Task: estimate the r²SCAN+rVV10 result for P21/c-phase HfO2 with 12.5% of the cation sites taken by Gd and 6.25% of the anion sites taken by F (fully relaxed, single Hf28Gd4O60F4 SQS).
Answer: effective coordination number of F 2.8 and mean bond length of F 2.209 Å